Calculated properties

Pt(100)/Pd₃S(111) interface, lattice match 4 by r2SCAN+rVV10 → W_sep 3.45 J m-2, d_min (film–substrate) 2.63 Å, contact potential difference 1.11 eV
WN(101̄0)/AlSb(100) interface, lattice match 2 by r2SCAN+rVV10 (remark: this method failed a lab check: work of separation) → W_sep 0.741 J m-2
SnF₄(001)/BaWO₄(001) interface by r2SCAN+rVV10 → W_sep 0.480 J m-2, d_min (film–substrate) 2.75 Å, interface dipole Δ 0.149 eV
Pd(110)/SrPd₂(110) interface, lattice match 3 by r2SCAN+rVV10 → W_sep 3.49 J m-2, d_min (film–substrate) 2.68 Å, contact potential difference 1.01 eV
tetragonal MoO₂(100)/rhombohedral Al₂O₃(0001) interface by r2SCAN+rVV10 (remark: this method failed a lab check: work of separation) → W_sep 0.721 J m-2
Pm-3m RuAl(100) on Cmc21 Ag2GeS3(110) by r2SCAN+rVV10 (remark: this method failed a lab check: work of separation) → W_sep 3.94 J m-2
LiF(100)/AlP(100) interface by r2SCAN+rVV10 → W_sep 0.649 J m-2, d_min (film–substrate) 1.86 Å, interface dipole Δ -2.37 eV
KF(100)/AgInSe₂(101) interface by r2SCAN+rVV10 → W_sep 0.214 J m-2, d_min (film–substrate) 2.39 Å, interface dipole Δ -1.14 eV
LaOBr(001)/WSe₂(0001) interface by r2SCAN+rVV10 → W_sep 0.245 J m-2, d_min (film–substrate) 3.70 Å, interface dipole Δ -0.100 eV
BiTaO₄(010)/Ca₂SnO₄(010) interface by r2SCAN+rVV10 → W_sep 1.50 J m-2, d_min (film–substrate) 2.20 Å, interface dipole Δ 0.135 eV
ScSe(100)/Nb₃Au(100) interface, lattice match 2 by r2SCAN+rVV10 → W_sep 2.04 J m-2, d_min (film–substrate) 2.62 Å, contact potential difference -1.51 eV
hexagonal C(0001)/DyH₂(111) interface by r2SCAN+rVV10 → W_sep 0.443 J m-2, d_min (film–substrate) 2.82 Å, contact potential difference 1.26 eV
cubic ZnS(110)/Ca₂SnO₄(101) interface by r2SCAN+rVV10 → W_sep 0.870 J m-2, d_min (film–substrate) 1.95 Å, interface dipole Δ 1.63 eV
P42/mbc PdSe(001) on C2/m AlNbO4(001) by r2SCAN+rVV10 → W_sep 0.453 J m-2, d_min (film–substrate) 2.23 Å, interface dipole Δ 1.03 eV
Dy₂O₃(110)/InSe(0001) [P6₃/mmc] interface by r2SCAN+rVV10 → W_sep 0.397 J m-2, d_min (film–substrate) 2.83 Å, interface dipole Δ -0.320 eV
Bi₂O₂Se(103)/AlInP₂(100) [zincblende (110)] interface by r2SCAN+rVV10 → W_sep 1.29 J m-2, d_min (film–substrate) 1.73 Å, interface dipole Δ -0.725 eV
Fm-3m TiN(100) on Cmc21 Sr2Nb2O7(010) by r2SCAN+rVV10 (remark: this method failed a lab check: work of separation) → W_sep 1.33 J m-2
Fm-3m NaCl(100) on Fd-3m MgSc2S4(100) by r2SCAN+rVV10 → W_sep 0.296 J m-2, d_min (film–substrate) 2.60 Å, interface dipole Δ -1.67 eV
Pm-3m KTaO3(100) on I4mm BaSrTi2O6(110) [perovskite (100)] by r2SCAN+rVV10 → W_sep 1.18 J m-2, d_min (film–substrate) 2.01 Å, interface dipole Δ -2.66 eV
Pnma LaScO3(100) on Pnma GdScO3(001) by r2SCAN+rVV10 → W_sep 2.94 J m-2, d_min (film–substrate) 2.06 Å
P42/nmc HfO2(001) on C2/m Al2O3(100) by r2SCAN+rVV10 → W_sep 0.457 J m-2, d_min (film–substrate) 1.98 Å, interface dipole Δ -0.383 eV
NaCl(110)/YScO₃(100) interface by r2SCAN+rVV10 → W_sep 0.924 J m-2, d_min (film–substrate) 2.18 Å, interface dipole Δ -0.769 eV
LaNi₂(111)/AlSb(111)A interface, lattice match 3 by r2SCAN+rVV10 (remark: this method failed a lab check: work of separation) → W_sep 2.10 J m-2
Al(100)/orthorhombic SrZrO₃(001) interface, lattice match 4 by r2SCAN+rVV10 (remark: this method failed a lab check: work of separation) → W_sep 1.32 J m-2